Calculated properties

- C on O's site near the interface of amorphous SiO2 on amorphous InGaZnO4, 6.4 Å into the amorphous InGaZnO4 from interface 2: DFT-HSE06 (remark: one site in one model; a metastable level; the glass itself may hold the carrier; includes a wider rearrangement of the stack; an unsure charge correction; this method missed its lab check) transition level above valence band of amorphous InGaZnO4 (+5/+4) 0.55 eV, transition level above valence band of amorphous InGaZnO4 (+3/+2) 1.90 eV